When dried amorphous SiO2 with strained, exposed Si sites, 1.4 free OH/nm² and adsorbed C2H6 (coverage 0.69 per nm², intact) is calculated with HSE06-D3//r2SCAN+rVV10 (remark: the same calculation in r2SCAN+rVV10 missed its lab check; one small patch, and a learned potential made the glass; the surface is metastable, as it has a lower form), the adsorption energy, negative when adsorption is favourable is -0.37 eV.
When adsorbed SiH4 on unpassivated Si(100) with a p(2×2) buckled-dimer reconstruction (coverage 0.85 per nm², intact) is calculated with rev-vdW-DF2//r2SCAN+rVV10 (remark: the same calculation in r2SCAN+rVV10 missed its lab check; at best metastable, as a reacted form is lower in r2SCAN+rVV10), the adsorption energy, negative when adsorption is favourable is -0.39 eV.
We ran HSE06-D3//r2SCAN+rVV10 on EtCOOH adsorbed on fluorinated α-Al2O3(0001), with 15.3 bridging F per nm² (coverage 0.73 per nm², intact) (remark: not checked against measurements) and found that its adsorption energy, negative when adsorption is favourable is -0.38 eV.
When (CH3)2NNH2 adsorbed on the Ir(111) surface is calculated with rev-vdW-DF2 (remark: this method missed its lab check), the surface binding energy of the adsorbate, Eb (negative if bound) is -1.85 eV and the formation energy taking CH4(g), NH3(g) and H2(g) as reference states is 1.55 eV.
When pyrrole adsorbed on bare W(110) (coverage 0.88 per nm², intact) is calculated with rev-vdW-DF2 (remark: the same calculation in r2SCAN+rVV10 missed its lab check), the adsorption energy, negative when adsorption is favourable is -2.39 eV.
When N2H4 on F-precovered Mo(110) (10.7 F/nm²) (1.12 nm² cell) is calculated with r2SCAN+rVV10//rev-vdW-DF2 (remark: the same calculation in rev-vdW-DF2 missed its lab check on clean surfaces; the layer has a lower arrangement that the search missed), the surface binding energy of the adsorbate, Eb (negative if bound) is -2.16 eV and the ΔΔE_ads vs. clean surface (positive = weaker binding) is -0.28 eV.
We ran HSE06-D3//r2SCAN+rVV10 on adsorption system of SiH3Cl on hydroxylated HfO2(-111) (monoclinic phase), 2.3 terminal and 2.3 bridging OH nm^-2 (coverage 0.76 per nm², intact) (remark: not checked against measurements; partly dissociated, with a bond stretched by over 18%; at best metastable, as a reacted form is lower in r2SCAN+rVV10) and found that its adsorption energy, negative when adsorption is favourable is -1.62 eV.
When 1,2,4-triazole adsorbed on β-Si3N4(0001) with 6.0 F and 6.0 NH per nm² (coverage 0.67 per nm², intact) is calculated with rev-vdW-DF2//r2SCAN+rVV10 (remark: not checked against measurements), the adsorption energy, negative when adsorption is favourable is -0.49 eV.
When the CH2NH–MoSi2(110) adsorption system (tetragonal substrate, molybdenum/silicon surface termination) is calculated with rev-vdW-DF2 (remark: this method missed its lab check), the surface binding energy of the adsorbate, Eb (negative if bound) is -2.16 eV and the formation energy taking CH4(g), NH3(g) and H2(g) as reference states is 0.24 eV.
We ran RPBE-D3//r2SCAN+rVV10 on BCl3 adsorbed on hydroxylated bixbyite In2O3(111), with 3.4 bridging OH per nm² (coverage 0.56 per nm², intact) (remark: not checked against measurements) and found that its adsorption energy, negative when adsorption is favourable is -1.90 eV.
When CH3Cl adsorbed on the N/Ti-terminated TiN(100) surface is calculated with r2SCAN+rVV10//rev-vdW-DF2 (remark: the same calculation in rev-vdW-DF2 missed its lab check), the surface binding energy of the adsorbate, Eb (negative if bound) is -0.55 eV and the formation energy taking CH4(g), HCl(g) and H2(g) as reference states is 0.39 eV.
We ran r2SCAN+rVV10 on NEt3 adsorbed on hydroxylated anatase TiO2(001), with 4.7 terminal OH per nm² (coverage 0.78 per nm², intact) (remark: not checked against measurements; the real surface's reconstruction is left out; at best metastable, as a reacted form is lower in r2SCAN+rVV10) and found that its adsorption energy, negative when adsorption is favourable is -0.97 eV.
When CH3CH2I adsorbed on Rh(111) is calculated with rev-vdW-DF2 (remark: this method missed its lab check), the surface binding energy of the adsorbate, Eb (negative if bound) is -1.34 eV and the formation energy taking CH4(g), HI(g) and H2(g) as reference states is -0.11 eV.
We ran vdW-DF2 on ZrCp(NMe2)3 adsorbed on Ru(0001), with a full layer of H in fcc hollows (coverage 0.99 per nm², intact) (remark: not checked against measurements; at best metastable, as a reacted form is lower in r2SCAN+rVV10) and found that its adsorption energy, negative when adsorption is favourable is -0.79 eV.